LAK on r2SCAN geometries run on low-density a-InGaZnO4 model with ρ = 4.75 g·cm⁻³, O atom (bonded to 2 In and 1 Zn; 1.80 Å from the defect) at interstitial H (charge -1; as a hydroxyl; nearest metals Ga at 2.5 Å, Zn at 2.7 Å, In at 2.8 Å, In at 3.1 Å and In at 3.1 Å) (remark: such values missed their lab check; a learned potential made the glass; metals trap two of the electrons, and in HSE06 such forms are almost never as stable as charge +1; includes a lasting rearrangement of the glass) finished: ¹⁷O quadrupole coupling constant (C_Q) = 3.62 MHz